Computed values

According to r2SCAN, MgTiCoPt (F-43m) has a plasma frequency of 3.48 eV, a root mean square (RMS) electron velocity on the Fermi surface of 4.54 ×10⁵ m/s and a ρ0λ product of 18.9 ×10⁻¹⁶ Ω m².
At the r2SCAN level, Ti2Ta4Nb (P-1) shows a plasma frequency of 4.52 eV, a root mean square (RMS) electron velocity on the Fermi surface of 3.30 ×10⁵ m/s, a ρ0λ product of 8.74 ×10⁻¹⁶ Ω m², a min. plasma freq. of 4.37 eV, a largest principal plasma frequency of 4.71 eV and a ρλ product along the best axis of 8.19 ×10⁻¹⁶ Ω m².
At the r2SCAN level, La2PdSn4 (Amm2) shows a plasma frequency of 3.60 eV, a root mean square (RMS) electron velocity on the Fermi surface of 5.96 ×10⁵ m/s, a ρ0λ product of 24.0 ×10⁻¹⁶ Ω m², a min. plasma freq. of 2.45 eV, a largest principal plasma frequency of 4.15 eV and a ρλ product along the best axis of 19.4 ×10⁻¹⁶ Ω m².
At the r2SCAN level, Nb2Rh3Pd3 (Pmmm) shows a plasma frequency of 3.67 eV, a root mean square (RMS) electron velocity on the Fermi surface of 4.13 ×10⁵ m/s, a ρ0λ product of 18.4 ×10⁻¹⁶ Ω m², a min. plasma freq. of 3.33 eV, a largest principal plasma frequency of 3.99 eV and a ρλ product along the best axis of 14.5 ×10⁻¹⁶ Ω m².
At the r2SCAN level, Mn22CoC6 (Fm-3m) shows a plasma frequency of 0.76 eV, a root mean square (RMS) electron velocity on the Fermi surface of 0.71 ×10⁵ m/s, a ρ0λ product of 66.6 ×10⁻¹⁶ Ω m² and a current spin polarization of 17 %.
According to r2SCAN, La2Ni5Zn5 (Pmmm) has a plasma frequency of 3.89 eV, a root mean square (RMS) electron velocity on the Fermi surface of 3.88 ×10⁵ m/s, a ρ0λ product of 13.9 ×10⁻¹⁶ Ω m², a min. plasma freq. of 3.25 eV, a largest principal plasma frequency of 4.72 eV and a ρλ product along the best axis of 9.86 ×10⁻¹⁶ Ω m².
At the r2SCAN level, CmAuAl4Ge2 (R-3m) shows a plasma frequency of 3.71 eV, a root mean square (RMS) electron velocity on the Fermi surface of 7.62 ×10⁵ m/s, a ρ0λ product of 28.1 ×10⁻¹⁶ Ω m², a min. plasma freq. of 1.70 eV, a largest principal plasma frequency of 4.39 eV and a ρλ product along the best axis of 20.1 ×10⁻¹⁶ Ω m².
According to r2SCAN, anti-ThCr2Si2-type Ho2BiO2 has a plasma frequency of 4.88 eV, a root mean square (RMS) electron velocity on the Fermi surface of 12.6 ×10⁵ m/s, a ρ0λ product of 26.0 ×10⁻¹⁶ Ω m², a min. plasma freq. of 0.28 eV, a largest principal plasma frequency of 5.98 eV and a ρλ product along the best axis of 17.3 ×10⁻¹⁶ Ω m².
According to r2SCAN, ErNi2B2C (I4/mmm) has a plasma frequency of 4.78 eV, a root mean square (RMS) electron velocity on the Fermi surface of 3.99 ×10⁵ m/s, a ρ0λ product of 9.82 ×10⁻¹⁶ Ω m², a min. plasma freq. of 4.49 eV, a largest principal plasma frequency of 4.92 eV and a ρλ product along the best axis of 9.42 ×10⁻¹⁶ Ω m².
According to r2SCAN, Rh4Ga3Ge (P4/mmm) has a plasma frequency of 5.12 eV, a root mean square (RMS) electron velocity on the Fermi surface of 6.29 ×10⁵ m/s, a ρ0λ product of 12.9 ×10⁻¹⁶ Ω m², a min. plasma freq. of 4.39 eV, a largest principal plasma frequency of 6.33 eV and a ρλ product along the best axis of 8.30 ×10⁻¹⁶ Ω m².
At the r²SCAN+U level, BiFeIrO6 (P-31c) shows a plasma frequency of 1.39 eV, a root mean square (RMS) electron velocity on the Fermi surface of 1.88 ×10⁵ m/s, a ρ0λ product of 53.4 ×10⁻¹⁶ Ω m², a min. plasma freq. of 0.67 eV, a largest principal plasma frequency of 1.63 eV and a ρλ product along the best axis of 39.5 ×10⁻¹⁶ Ω m².
At the r²SCAN+rVV10 level, Ca3Rh (Cmcm) shows a plasma frequency of 3.36 eV, a root mean square (RMS) electron velocity on the Fermi surface of 4.64 ×10⁵ m/s, a ρ0λ product of 21.1 ×10⁻¹⁶ Ω m², a min. plasma freq. of 3.20 eV, a largest principal plasma frequency of 3.64 eV and a ρλ product along the best axis of 18.0 ×10⁻¹⁶ Ω m².
At the r2SCAN level, Y8CN3S3 (R-3m) shows a plasma frequency of 3.34 eV, a root mean square (RMS) electron velocity on the Fermi surface of 5.00 ×10⁵ m/s, a ρ0λ product of 23.6 ×10⁻¹⁶ Ω m², a min. plasma freq. of 2.80 eV, a largest principal plasma frequency of 3.58 eV and a ρλ product along the best axis of 21.0 ×10⁻¹⁶ Ω m².
According to r2SCAN, CaAlAs (Pnma) has a plasma frequency of 0.93 eV, a root mean square (RMS) electron velocity on the Fermi surface of 3.52 ×10⁵ m/s, a ρ0λ product of 217 ×10⁻¹⁶ Ω m², a min. plasma freq. of 0.80 eV, a largest principal plasma frequency of 1.12 eV and a ρλ product along the best axis of 155 ×10⁻¹⁶ Ω m².
According to r²SCAN+rVV10, Mg7InBi6 (R3) has a plasma frequency of 1.94 eV, a root mean square (RMS) electron velocity on the Fermi surface of 3.58 ×10⁵ m/s, a ρ0λ product of 48.2 ×10⁻¹⁶ Ω m², a min. plasma freq. of 1.86 eV, a largest principal plasma frequency of 2.09 eV and a ρλ product along the best axis of 41.3 ×10⁻¹⁶ Ω m².
According to r2SCAN, ScGa6Al (P4/mmm) has a plasma frequency of 6.68 eV, a root mean square (RMS) electron velocity on the Fermi surface of 8.65 ×10⁵ m/s, a ρ0λ product of 10.2 ×10⁻¹⁶ Ω m², a min. plasma freq. of 6.54 eV, a largest principal plasma frequency of 6.97 eV and a ρλ product along the best axis of 9.70 ×10⁻¹⁶ Ω m².
At the r2SCAN level, Hf4GePN2 (P-6m2) shows a plasma frequency of 4.66 eV, a root mean square (RMS) electron velocity on the Fermi surface of 7.21 ×10⁵ m/s, a ρ0λ product of 16.7 ×10⁻¹⁶ Ω m², a min. plasma freq. of 3.27 eV, a largest principal plasma frequency of 5.22 eV and a ρλ product along the best axis of 13.2 ×10⁻¹⁶ Ω m².
According to r2SCAN, YHfCu (I4/mmm) has a plasma frequency of 1.58 eV, a root mean square (RMS) electron velocity on the Fermi surface of 2.43 ×10⁵ m/s, a ρ0λ product of 52.0 ×10⁻¹⁶ Ω m², a min. plasma freq. of 1.44 eV, a largest principal plasma frequency of 1.64 eV and a ρλ product along the best axis of 47.1 ×10⁻¹⁶ Ω m².
According to r2SCAN, Y3Pt7Ga4 (C2/m) has a plasma frequency of 3.05 eV, a root mean square (RMS) electron velocity on the Fermi surface of 3.97 ×10⁵ m/s, a ρ0λ product of 23.2 ×10⁻¹⁶ Ω m², a min. plasma freq. of 2.50 eV, a largest principal plasma frequency of 3.50 eV and a ρλ product along the best axis of 18.4 ×10⁻¹⁶ Ω m².
According to r2SCAN, Ti3Fe4P4 (Immm) has a plasma frequency of 1.73 eV, a root mean square (RMS) electron velocity on the Fermi surface of 1.55 ×10⁵ m/s, a ρ0λ product of 27.5 ×10⁻¹⁶ Ω m², a min. plasma freq. of 1.37 eV, a largest principal plasma frequency of 2.13 eV and a ρλ product along the best axis of 19.9 ×10⁻¹⁶ Ω m².
According to r2SCAN, Sc2Rh5GeSi2 (P4/mbm) has a plasma frequency of 4.04 eV, a root mean square (RMS) electron velocity on the Fermi surface of 4.91 ×10⁵ m/s, a ρ0λ product of 16.5 ×10⁻¹⁶ Ω m², a min. plasma freq. of 2.22 eV, a largest principal plasma frequency of 6.25 eV and a ρλ product along the best axis of 7.39 ×10⁻¹⁶ Ω m².
According to r2SCAN, Mg3Pt3Ga2 (P6_3/mcm) has a plasma frequency of 4.47 eV, a root mean square (RMS) electron velocity on the Fermi surface of 6.69 ×10⁵ m/s, a ρ0λ product of 17.8 ×10⁻¹⁶ Ω m², a min. plasma freq. of 4.30 eV, a largest principal plasma frequency of 4.78 eV and a ρλ product along the best axis of 16.5 ×10⁻¹⁶ Ω m².
According to r2SCAN, KMo6S8 (R-3) has a plasma frequency of 1.41 eV, a root mean square (RMS) electron velocity on the Fermi surface of 1.68 ×10⁵ m/s, a ρ0λ product of 45.6 ×10⁻¹⁶ Ω m², a min. plasma freq. of 1.38 eV, a largest principal plasma frequency of 1.42 eV and a ρλ product along the best axis of 45.1 ×10⁻¹⁶ Ω m².
At the r2SCAN level, Sc2Co3Rh (P63/mmc) shows a plasma frequency of 2.60 eV, a root mean square (RMS) electron velocity on the Fermi surface of 2.76 ×10⁵ m/s, a ρ0λ product of 21.4 ×10⁻¹⁶ Ω m², a min. plasma freq. of 2.59 eV, a largest principal plasma frequency of 2.62 eV and a ρλ product along the best axis of 20.6 ×10⁻¹⁶ Ω m².